Computed values

r2SCAN+rVV10 predicts that a Ti atom (in Cl2Ti; bonded to 2 Cl, and to 4 Rh of the surface) of the adsorbed product of the step TiCl3* → TiCl2* + Cl* (earlier: TiCl4 dissociates at its bond to Cl) on bare Rh(111) slab (coverage 1.01 per nm²) (remark: the product may have lower forms) has a length of the Ti–Cl bond of 2.32 angstrom, a smallest r(Ti–Rh) to a substrate atom of 2.28 angstrom, a largest Ti(adsorbate)–Rh(surface) bond distance of 2.97 angstrom and a z coordinate relative to the highest non-hydrogen atom of the slab without adsorbate of 1.8 angstrom.